Simulation summary

Q: What does r2SCAN on HSE06 geometries give for Tc replacing Zn in ZnO (charge +2, spin 1/2, about Cs symmetry, nucleus: Zn with 4 O at 1.92 to 2.10 Å, 3.04 Å from the atom with the most spin, mean of 2 alike) (remark: the ground state is unsure; the isotropic part lacks core polarization)?
A: The isotropic ⁶⁷Zn hyperfine coupling a is 4.45 MHz and the axial ⁶⁷Zn hyperfine coupling b (A∥ = a + 2b) is 0.25 MHz.